Calculated properties

crystal  symmetry  case  method  remark  result
V2CdCl6  C2/m  sheet, 1 layer  rVV10  not the ground state; doubtful  orientationally averaged effective hole mass (harmonic average) 3.943 mₑ
Pt$_6$Cu$_5$Al(010) surface  Cmmm, #65  11.7 Å thick layer  HSE06 hybrid DFT  -  WF 5.02 eV
Ti$_2$Pt(100) surface  I4/mmm, #139  7.8 Å thick layer  r2SCAN+SOC  -  specific surface energy 2.45 J/m2
Hf$_3$Ta$_2$Ge$_3$  P6$_3$/mcm, #193  point defect Sn$_{Ge}$, substituted fraction x = 1/12  DFT (PBEsol)  -  density of states N(E) averaged over approximately E$_F$ ± 0.4 eV 0.548 states/eV per atom
V$_4$Fe$_5$Ga  P4/mmm, #123  -  PET-OMat-S (machine-learned potential)  -  volume 11.9 Å³/atom
AgAlTe$_2$  P2$_1$/c, #14  -  HSE06 hybrid DFT  -  E$_{form}$ -0.45 eV/atom
Cd$_4$SnS$_5$  I4/mmm, #139  -  HSE06 hybrid DFT  doubtful: it includes the strain energy of another functional's geometry  E$_{form}$ -0.58 eV/atom
Ca$_6$Sn$_2$O  Fm$\bar{3}$m, #225  point defect Mn$_{Sn}$, substituted fraction x = 1/8  r2SCAN+rVV10  doubtful  ΔE$_{sub}$ 3.75 eV
Mg$_{11}$MnB$_4$N$_{12}$  Amm2, #38  far configuration  r2SCAN meta-GGA  -  total spin moment per cell 10 μB; maximum local spin moment 3.950 μB
ThPo$_2$Br$_2$(001) surface  C2/m, #12  13.5 Å thick layer  HSEsol  doubtful: the gap is so narrow that the bands may be crossed or inverted  calculated energy band gap 0.03 eV
ordered Sn$_{0.75}$Ge$_{0.25}$O$_2$  Cm, #8  point defect Va$_{O}^{0}$ (site 5 of 8), 36-atom supercell, elemental reference states  HSE06 hybrid DFT  -  formation energy 3.87 eV
half-Heusler TiPtGe  F-43m  Be substituting for Pt, 1 in 8  WC  doubtful  total spin moment per cell 0.151 μB; maximum local spin moment 0.019 μB
TiV$_5$(100) surface  Cmmm, #65  6.5 Å thick layer  DFT-LDA  doubtful: it includes the strain energy of another functional's geometry  specific surface energy 2.53 J/m2
YAsSe(010) surface  Pnma, #62  7.7 Å thick layer  WC  doubtful: it includes the strain energy of another functional's geometry  specific surface energy 0.98 J/m2
BaPd$_2$InAl  P4/nmm, #129  -  r2SCAN meta-GGA  -  cell parameter a 4.619 angstrom; c lattice constant 10.71 angstrom; calculated density 7.154 g/cm^3; mean distance to the closest neighbouring atom 2.801 angstrom; minimum atomic pair distance r$_{min}$ 2.563 angstrom
ZrP$_2$O$_6$F$_2$  -  point defect Va$_{O}^{0}$ in a sheet, 33-atom supercell, elemental reference states  DFT (PBEsol)  -  formation energy 4.46 eV
Ta4Rh5In  P4/mmm  (110) surface, 8.1 Å film  WC  -  WF 4.29 eV
Cd$_3$Hg$_4$ZnTe$_8$  Pm, #6  point defect Te$_{Hg}^{0}$ (site 2 of 4), simulation box of 32 atoms  HSE06 hybrid DFT  -  calculated largest energy gap near the Fermi level 0.829 eV; calculated occupied-unoccupied gap 0.829 eV
H$_2$Ti$_6$O$_{13}$  C2/m, #12  point defect Va$_{H}^{0}$, simulation box of 42 atoms  r2SCAN meta-GGA  -  calculated largest energy gap near the Fermi level 2.605 eV; calculated occupied-unoccupied gap 0.771 eV
Ge$_2$Sb$_2$Se$_5$  P$\bar{3}$m1, #164  nanosheet, number of layers: 2  r2SCAN meta-GGA  -  conduction band minimum below the vacuum level 4.56 eV
TiW$_3$(110) surface  Fm$\bar{3}$m, #225  4.4 Å thick layer  r2SCAN meta-GGA  -  specific surface energy 3.04 J/m2
Ti2WCu4Al  P21/m  (010) surface, 6.7 Å film  PET-OMat-S (machine-learned potential)  -  specific surface energy 1.90 J/m2
Y$_4$Co$_2$NiGa  Pmm2, #25  -  PET-OMat-S (machine-learned potential)  -  volume 20.9 Å³/atom
CaMo$_2$O$_4$  Cmcm, #63  point defect O$_{i}^{0}$, simulation box of 42 atoms  r2SCAN+D3(BJ)  -  density of states N(E) averaged over approximately E$_F$ ± 0.4 eV 0.267 states/eV per atom